Simulation summary

r²SCAN run on YZrNi8B2 (yttrium zirconium nickel boride) in P6/mmm finished: magnetic moment = 0.00 Bohr magnetons per atom
HSE06 run on brookite titanium(IV) oxide finished: static k value = 60.7 [measured: static permittivity = 78 (brookite, mean over directions)]
r²SCAN run on Mo15S19 (molybdenum sulfide) in P6_3/m, (10-12) surface finished: specific surface energy = 0.43 J/m^2
r²SCAN run on LiPd7As2 in I4/mmm finished: shear modulus of elasticity = 45 GPa, E = 121 GPa
r²SCAN+rVV10 run on BaAlGe (barium aluminum germanide) in P-6m2 finished: magnetic moment = 0.00 Bohr magnetons per atom
BEEF-vdW run on intermetallic Tb2Ni2Sn in Immm, compare: mixture finished: formation energy calculated with the BEEF-vdW functional = -0.591 eV per atom, formation energy uncertainty from the BEEF-vdW ensemble = 0.070 eV per atom, spread in the energy relative to the mixture of competing phases = 22 meV atom⁻¹, fraction of ensemble samples in which its formation from the competing phases is energetically favourable = 74 %
r²SCAN run on LuNi2Si3 (lutetium nickel silicide) in I4/mmm (remark: the magnetic order is undecided) finished: maximum local magnetic moment = 0.36 Bohr magnetons, magnetization = 0.00 T, modulus of the electron spin polarization P(E_F) = 0.00 %, magnetic energy difference ΔE = E_other − E_FM (lowest-energy other order) = -1 meV per magnetic atom
r²SCAN run on BaO17Si5Y4 in P2_1/m, (100) surface finished: specific surface energy = 1.24 J/m^2
the study of doping limits (r²SCAN+rVV10, against HSE06's band edges) run on Ge3O9Sb2 in P6_3/m finished: n-type dopability limit below the conduction-band minimum (CBM) = 1.30 eV
r²SCAN+D4 run on PrRhI (praseodymium rhodium iodide) in P4/nmm finished: formation energy = -0.97 eV per atom
r²SCAN run on Ag2BeSiTe4 in I-4 finished: calculated bandgap energy = 1.27 eV
r²SCAN run on Ta3Ge in P42/n finished: magnetic moment = 0.00 Bohr magnetons per atom